Q: What does r2SCAN give for a Zn atom (bonded to 3 O; to 4 O without the defect; 2.70 Å from the defect) at an O vacancy holding one H (charge +1; as H on metal; the missing O was bonded to 2 Ga and 1 Zn; nearest metals Ga at 1.8 Å, Ga at 2.1 Å, Zn at 2.7 Å, In at 3.6 Å and In at 3.9 Å) in amorphous InGaZnO4 of low density (5.24 g/cm³) (remark: such values missed their lab check; a learned potential made the glass)?
A: The electric quadrupole interaction constant C_Q(⁶⁷Zn) is 53.5 MHz and the η (EFG) is 0.25.

Task: estimate the r2SCAN result for a Zn atom (neighbours O at 1.87, 1.87 and 1.89 Å; nearest metal Zn at 3.10 Å; 2.71 Å from the defect) at an O vacancy (charge +2; the missing O was bonded to 1 In and 3 Zn; nearest metals Zn at 2.0 Å, Zn at 2.3 Å, In at 2.6 Å, Zn at 2.7 Å and Zn at 3.3 Å) in amorphous InZnO_x (In/Zn = 1/3) (remark: such values missed their lab check; a learned potential made the glass).
Answer: electric quadrupole interaction constant C_Q(⁶⁷Zn) 57.3 MHz and η (EFG) 0.04

Task: estimate the r2SCAN result for a Zn atom (bonded to 4 O at 1.91 to 2.02 Å) (the 3rd highest in coupling of 3 such) in amorphous Ga-Zn oxide (Ga:Zn = 1:5) (defect-free, quenched sample 1) (remark: such values missed their lab check; a learned potential made the glass).
Answer: electric quadrupole interaction constant C_Q(⁶⁷Zn) -19.8 MHz and η (EFG) 0.61

Q: What does LAK on r2SCAN geometries give for a Zn atom (bonded to 4 O; 3.20 Å from the defect) at an O vacancy holding one H (charge -1; as H on metal; the missing O was bonded to 3 In and 1 Zn; nearest metals In at 1.7 Å, Zn at 2.1 Å, In at 2.5 Å, In at 2.6 Å and In at 3.4 Å) in amorphous phase of In-Ga-Zn-O with 5:1:3 cation stoichiometry (remark: such values missed their lab check; a learned potential made the glass; it may ionize in a larger cell; metals trap two of the electrons, and in HSE06 such forms are almost never as stable as charge +1)?
A: The electric quadrupole interaction constant C_Q(⁶⁷Zn) is 18.0 MHz.